| Compound | Space group | Case | Functional | Ionization potential [eV] |
|---|---|---|---|---|
| CaAl2Si2-type As₂BaCd₂(0001) | - | Cd termination above As, from the bulk band edges | HSE | 4.4 |
| K2LiAlH6 | R-3m | (01-12) surface, ending in K over H, from the bulk band edges | HSE | 3.9 |
| tetragonal Ba₃O₆Y₂(101) | I4/mmm, no. 139 | O termination above Y, from the bulk band edges | HSE | 4.6 |
| rhombohedral Ag₃BiS₃(112̄0) | R3c, no. 161 | Ag termination above AgS₂, from the bulk band edges | r²SCAN | 5.1 |
| tetragonal Ba₃Hf₂S₇(101) | I4/mmm, no. 139 | half a plane of S termination above HfS, S and Ba, from the bulk band edges | r²SCAN+rVV10 | 5.3 |
| monoclinic La₂NiO₆Sc(010) | P2₁/c, no. 14 | O termination above O and La₂NiScO₂, from the bulk band edges | r²SCAN+U | 5.8 |
| orthorhombic F₄FeZn(100) | Cmmm, no. 65 | F termination above ZnFeF₂, from the bulk band edges | r²SCAN+U | 6.5 |
| hexagonal AlCs₆K₃Sb₄(101̄2) | P6₃/mmc, no. 194 | half a plane of Cs termination above Sb, 2 K, Cs, 2 Cs, K, Al, 2 Cs, 2 Sb and 2 Sb, from the bulk band edges | HSE | 2.4 |
| LiCaUF8 | I-4 | (101) surface, ending in F over F and F, from the bulk band edges | r²SCAN+U | 8.4 |
| BaNi3V2O8(OH)2 | R-3m | (01-15) surface, ending in half a plane of Ni over 2 O and O, from the bulk band edges | r²SCAN+U | 5.9 |
| monoclinic BiScSe₃(001) | P2₁/m, no. 11 | Se termination above Bi, from the bulk band edges | HSE | 5.8 |
| trigonal Ba₂H₃I(0001) | P3̄m1, no. 164 | half a plane of I termination above Ba, from the bulk band edges | HSE | 5.6 |
| trigonal ordered CdTe₀.₂Se₀.₈(101̄0) | P3m1, no. 156 | Cd₅Te₂Se₃ termination above Cd₅Se₅, from the bulk band edges | r²SCAN+rVV10 | 5.4 |
| triclinic FeC₆H₂O₄N₂·2H₂O(110) | P1̄, no. 2 | O termination above 2 H, from the bulk band edges | HSE | 5.8 |
| orthorhombic Ag₂S₂SnTe(010) | Cmc2₁, no. 36 | 2 Ag termination above 2 S, from the bulk band edges | HSE | 5.9 |
| hexagonal Mg₈N₆Zn(112̄0) | P6₃/mcm, no. 193 | Mg₆N₃ termination above Mg₄Zn₂N₆, from the bulk band edges | HSE | 4.5 |
| monoclinic CoS₄Zr₂(100) | Cm, no. 8 | Co termination above Co and 4 S, from the bulk band edges | r²SCAN | 4.5 |
| rhombohedral Ba₃O₄Zn(101̄1) | R3̄c, no. 167 | half a plane of O termination above Ba, from the bulk band edges | r²SCAN | 4.0 |
| tetragonal C₄H₆AgN₃(110) | I4̄2d, no. 122 | H termination above H, half a plane of C, H, N, C, H, CN, half a plane of C, NH, AgH and H, from the bulk band edges | r²SCAN+rVV10 | 5.7 |
| cubic germanium nitride(100) | I4̄3d, no. 220 | half a plane of N termination above Ge, from the bulk band edges | HSE | 6.7 |
| monoclinic HfO₆PtSr₂(101̄) | P2₁/c, no. 14 | 2 O termination above O, from the bulk band edges | HSE | 6.2 |
| triclinic Ba₃O₁₁Te₄(001) | P1̄, no. 2 | Te termination above BaO₃, from the bulk band edges | HSE | 5.7 |
| orthorhombic MgMn₂Se₃(101) | Immm, no. 71 | MnSe termination above MgSe, from the bulk band edges | HSE | 5.3 |
| tetragonal CrCu₂S₄(001) | P4̄2m, no. 111 | 2 S termination above Cu₂Cr, from the bulk band edges | HSE | 6.0 |